DFT results

Formula	Method	Remark	Result	experiment
cubic AgCl(100)/cubic PtP2(100) heterojunction	r²SCAN+rVV10 with HSE06 band edges	-	valence band lineup (AgCl measured from PtP2) -0.84 eV; conduction band lineup (AgCl measured from PtP2) -0.24 eV	-
tetragonal ZrO2(001)/cubic BeS(110) heterojunction	r²SCAN+rVV10 with HSE06 band edges	-	valence band lineup (ZrO2 measured from BeS) -2.17 eV; conduction band lineup (ZrO2 measured from BeS) -0.56 eV	-
tetragonal MgGeAs2(101)/tetragonal AgAlSe2(101) heterojunction, lattice match 3	r²SCAN+rVV10 with HSE06 band edges	this method missed its lab check	valence band lineup (MgGeAs2 measured from AgAlSe2) 0.57 eV; conduction band lineup (MgGeAs2 measured from AgAlSe2) -0.23 eV	-
I-42d AgInS2(110) on P-4m2 AlGaAs2(112) [zincblende (110)], fit 2	r²SCAN+rVV10 with dielectric-dependent hybrid r²SCAN band edges	not checked against measurements	valence band lineup (AgInS2 measured from AlGaAs2) -0.79 eV; conduction band lineup (AgInS2 measured from AlGaAs2) -0.89 eV	-
I4/mmm XeF2(110) on P-4m2 CdZnTe2(100) [zincblende (110)]	r²SCAN+rVV10 with HSE06 band edges	-	valence band lineup (XeF2 measured from CdZnTe2) -2.98 eV; conduction band lineup (XeF2 measured from CdZnTe2) -0.63 eV	-
cubic CuI(100)/tetragonal CuInTe2(001) heterojunction, lattice match 3	r²SCAN+rVV10 with dielectric-dependent hybrid r²SCAN band edges	not checked against measurements	valence band lineup (CuI measured from CuInTe2) -0.36 eV; conduction band lineup (CuI measured from CuInTe2) 1.80 eV	-
tetragonal CuAlSe2(110)/tetragonal Ga2AsP(112) [zincblende (110)] heterojunction, lattice match 2	r²SCAN+rVV10 with HSE06 band edges	not checked against measurements	valence band lineup (CuAlSe2 measured from Ga2AsP) -0.50 eV; conduction band lineup (CuAlSe2 measured from Ga2AsP) 0.05 eV	-
6H SiC(10-10)/cubic PbS(100) heterojunction	r²SCAN+rVV10 with HSE06 band edges	-	valence band lineup (SiC measured from PbS) -1.35 eV	-
tetragonal CuAlS2(101)/tetragonal CuGaS2(101) heterojunction, lattice match 2	r²SCAN+rVV10 with HSE06 band edges	not checked against measurements	valence band lineup (CuAlS2 measured from CuGaS2) -0.30 eV; conduction band lineup (CuAlS2 measured from CuGaS2) 0.65 eV	-
tetragonal LaSF(001)/monoclinic XeF4(10-2) heterojunction	r²SCAN+rVV10 with HSE06 band edges	-	valence band lineup (LaSF measured from XeF4) 2.02 eV; conduction band lineup (LaSF measured from XeF4) -0.27 eV	-
tetragonal AlGaAs2(112) [zincblende (110)]/tetragonal CuAlSe2(110) heterojunction, lattice match 2	r²SCAN+rVV10	not checked against measurements	valence band lineup (AlGaAs2 measured from CuAlSe2) 0.02 eV; conduction band lineup (AlGaAs2 measured from CuAlSe2) -0.13 eV	-
hexagonal InGaO3(0001)/cubic Cu2O(111) heterojunction	r²SCAN+rVV10 with HSE06 band edges	-	valence band lineup (InGaO3 measured from Cu2O) -2.36 eV; conduction band lineup (InGaO3 measured from Cu2O) -1.02 eV	-
rhombohedral RbDyS2(10-14)/orthorhombic FeP2(010) heterojunction	r²SCAN+rVV10 with HSE06 band edges	4f levels left out	valence band lineup (RbDyS2 measured from FeP2) -0.59 eV; conduction band lineup (RbDyS2 measured from FeP2) 0.93 eV	-
F-43m ZnSe(110) on F-43m InP(110)	r²SCAN+rVV10	-	valence band lineup (ZnSe measured from InP) -0.37 eV	-
hexagonal MoTe2(0001)/tetragonal Cu2CdSnTe4(101) heterojunction	r²SCAN+rVV10 with HSE06 band edges	-	valence band lineup (MoTe2 measured from Cu2CdSnTe4) -0.19 eV; conduction band lineup (MoTe2 measured from Cu2CdSnTe4) 0.51 eV	-
orthorhombic Ca2Sn(101)/tetragonal RbN3(101) heterojunction	r²SCAN+rVV10 with HSE06 band edges	-	valence band lineup (Ca2Sn measured from RbN3) 4.30 eV; conduction band lineup (Ca2Sn measured from RbN3) -0.88 eV	-
trigonal ZrS2(0001)/rhombohedral AlF3(0001) heterojunction	r²SCAN+rVV10 with HSE06 band edges	-	valence band lineup (ZrS2 measured from AlF3) 7.63 eV; conduction band lineup (ZrS2 measured from AlF3) -1.44 eV	-
rhombohedral AlF3(01-12)/cubic HoN(100) heterojunction	r²SCAN+rVV10 with HSE06 band edges	4f levels left out	valence band lineup (AlF3 measured from HoN) -9.50 eV; conduction band lineup (AlF3 measured from HoN) 0.42 eV	-
cubic InP(100)/tetragonal InGaP2(001) [zincblende (100)] heterojunction, lattice match 4	r²SCAN+rVV10 with HSE06 band edges	not checked against measurements	valence band lineup (InP measured from InGaP2) -0.03 eV; conduction band lineup (InP measured from InGaP2) -0.43 eV	-
Fd-3m Ge(110) on F-43m AlAs(110)	r²SCAN+rVV10 with HSE06 band edges	-	valence band lineup (Ge measured from AlAs) 1.30 eV	the interface of Ge with AlAs: valence band offset 0.95 eV (in size, amorphous Ge deposited on AlAs(110), photoemission)
tetragonal Cu2ZnSiTe4(110)/orthorhombic Si2CN4(100) heterojunction	r²SCAN+rVV10 with HSE06 band edges	-	valence band lineup (Cu2ZnSiTe4 measured from Si2CN4) 2.24 eV; conduction band lineup (Cu2ZnSiTe4 measured from Si2CN4) -2.65 eV	-
tetragonal BaWO4(001)/orthorhombic CaZrO3(010) heterojunction	r²SCAN+rVV10 with HSE06 band edges	-	valence band lineup (BaWO4 measured from CaZrO3) -1.17 eV; conduction band lineup (BaWO4 measured from CaZrO3) -0.58 eV	-
monoclinic InNbO4(110)/cubic BN(110) heterojunction	r²SCAN+rVV10 with HSE06 band edges	-	valence band lineup (InNbO4 measured from BN) -1.76 eV; conduction band lineup (InNbO4 measured from BN) -2.69 eV	-
tetragonal Ga2AsP(100) [zincblende (110)]/tetragonal AuBr(001) heterojunction	r²SCAN+rVV10 with HSE06 band edges	-	valence band lineup (Ga2AsP measured from AuBr) 0.50 eV; conduction band lineup (Ga2AsP measured from AuBr) -0.25 eV	-